Calculated properties

When pyrite platinum dinitride is calculated with PBEsol, the cell volume per atom is 9.2 A^3/atom.